Computed values

[r²SCAN] amorphous In-Ga-O with In:Ga = 2:1, In atom (bonded to 7 O at 2.12 to 2.45 Å), defect-free, quenched sample 1 (remark: such values missed their lab check, which had only other elements; a learned potential made the glass): indium-115 quadrupolar coupling C_Q = 130 MHz, asymmetry parameter of the nuclear quadrupole interaction = 0.74
[ωB97M-V//ωB97X-D3(BJ)] gaseous TiMe⁻, triplet, anion of: methyltitanium (remark: the singlet is spin-contaminated, so the true gap is probably about twice this): Eel(S = 0) − Eel(S = 1) = 0.42 eV
[harmonic transition-state theory on rev-vdW-DF2] formation of 2 OH* from H₂O* and O* on the Si-terminated (101̄2) facet of NbSi₂ (remark: this method missed its lab check on barriers): common logarithm of the rate constant of the back reaction in s⁻¹ per site, at 300 °C and unit coverages = 7.2
[r²SCAN] H at an interstitial site in amorphous In-Ga-Zn oxide (In:Ga:Zn = 3:1:1 at. ratio), charge -1, with H bonded to Ga at 1.67 Å, In at 1.79 Å, and 2.35 Å from the nearest O (remark: a learned potential made the glass; this method's wavenumbers just missed their lab check): harmonic ν_max of H = 2006 cm⁻¹, net Bader charge of H = -0.46 e
[HSE06 on r2SCAN geometries] InGaZnO₄ in the amorphous state, Ga atom (bonded to 4 O; 3.76 Å from the defect) at an O vacancy (charge 0; the missing O was bonded to 2 In and 1 Ga; nearest metals In at 1.9 Å, In at 1.9 Å, Ga at 3.0 Å, In at 3.1 Å and Ga at 3.5 Å) (remark: such values missed their lab check; a learned potential made the glass; the sign means little, as η is near 1): ⁷¹Ga QCC (C_Q) = -24.6 MHz
[r2SCAN+rVV10] adsorbed ZrCl₄ on Si(111):H with every surface Si site bearing one H, coverage 0.87 per nm², intact: minimum Zr-H distance between adsorbate Zr and surface H = 2.59 Å, largest adsorption-induced change in Zr-Cl bond length = 0.011 Å
[HSE] 4H-SiC, Co in an interstitial position (Coᵢ), 4H polytype, charge +1, spin 1, about C3v symmetry, nucleus: Co with 6 C at 2.12 to 2.29 Å and 6 Si at 2.12 to 2.53 Å, part of the defect and with the most spin: Voronoi spin population of the atom = 1.691 electrons, PAW-sphere s spin population of the atom = 0.002 electrons, PAW-sphere p spin population of the atom = 0.007 electrons, integrated d spin density inside the atomic PAW sphere = 1.672 electrons
[HSE06 on r2SCAN geometries] amorphous In-Ga-Zn oxide (In:Ga:Zn = 2:2:1), O atom (bonded to 2 In and 1 Zn; 2.57 Å from the defect) at interstitial H (charge -1; as a hydroxyl; nearest metals Zn at 2.4 Å, Zn at 2.5 Å, In at 2.8 Å, In at 2.9 Å and In at 2.9 Å) (remark: such values missed their lab check; a learned potential made the glass; metals trap two of the electrons, and in HSE06 such forms are almost never as stable as charge +1; includes a lasting rearrangement of the glass): ¹⁷O quadrupolar coupling constant C_Q = 5.95 MHz